Calculated properties

Crystal  Symmetry  Case  Functional  Remark  Result  experimental value
YAl3Se6  C2/c  -  r2SCAN+rVV10  -  theoretical least direct gap 2.75 eV  -
Fe1 In4 Si5  No. 156  -  r²SCAN  -  volume 21.1 Å³ per atom  -
Bi1 Cr2 I3  No. 12  -  r2SCAN+rVV10  -  theoretical band gap 0.00 eV  -
Au6AlP3  P-3m1  -  r2SCAN+rVV10  -  volume 17.1 Å³ per atom  -
Ga3 Mo1 O6  No. 164  -  r2SCAN+rVV10  -  formation energy -1.99 eV per atom  -
KMnP  P63/mmc  -  r²SCAN  -  shear modulus 22 GPa; Young's modulus 55 GPa  -
B4 Fe3 O16 Pb4 Sc1  No. 2  -  r2SCAN+U+rVV10  -  formation energy -2.17 eV per atom  -
In1 N2 Ti1  No. 129  -  r²SCAN  -  formation energy -0.93 eV per atom  -
As1 Co3 Re1 S7 Zn2  No. 215  (110) surface, without spin polarization  r²SCAN  may be polar  surface energy 1.00 J/m²  -
Cr11 Ta4 Ti2 V1  No. 164  -  r²SCAN  -  net magnetic moment 0.00 μB per atom  -
lithium fluoride  No. 194  -  diffusion Monte Carlo on cohesion (with LDA's fixed nodes)  -  cohesive energy by diffusion Monte Carlo 4.44 eV per atom  LiF (Fm-3m): cohesive energy 202.11 kcal/mol (single crystal, 0 K)
TaC  P63/mmc  no spin  r²SCAN  -  bulk modulus 339 GPa  TaC (Fm-3m): bulk modulus 330 GPa
Cr1 F4 Zn1  No. 14  -  r2SCAN+U  -  theoretical least direct gap 1.56 eV  -
B1 Mo1 O3  No. 167  -  HSE06  -  theoretical band gap 3.11 eV  -
BaVRuH6  Cc  -  r2SCANh  -  largest atomic moment 1.87 μB; magnetisation 0.00 T; lead of parallel spins over the best other order -31 meV per magnetic atom  -
Be3 Cs2 F12 Mg2  No. 198  -  r²SCAN  -  density 3.70 g/cm³; energy above competing phases -20 meV/atom; cohesive energy 4.98 eV/atom  -
Ag1 N1 S1 Ti1  No. 31  -  r²SCAN  -  formation energy -1.05 eV per atom  -
ditellurium bromide  No. 12  -  diffusion Monte Carlo on cohesion (with LDA's fixed nodes, against r2SCAN+rVV10)  -  correction by diffusion Monte Carlo to the cohesive energy -0.19 eV per atom  -
Bi2ZrSnS6  P21/m  -  r2SCAN+rVV10  -  theoretical least direct gap 1.10 eV  -
Ni1 O6 Sn1 Zr1  No. 149  -  r2SCAN+U+rVV10  -  theoretical least direct gap 1.56 eV  -
Fe4 Ge1 Si3  No. 146  -  r²SCAN  -  bulk modulus 177 GPa  -
C1 Ir1 Re4  No. 25  -  r²SCAN  -  density 20.21 g/cm³; energy above competing phases 61 meV/atom; cohesive energy 7.60 eV/atom; states at Fermi level 0.53 per eV per atom  -
F3 I1 Mn2  No. 7  -  r2SCAN+U  -  largest atomic moment 4.15 μB; magnetisation 0.00 T; lead of parallel spins over the best other order -12.6 meV per magnetic atom  -
Fe1 In2 Mn1 O6  No. 187  transition: Néel  HSE06 fit to orders  -  Curie-Weiss temperature by the fit to orders in HSE06 -783 K  -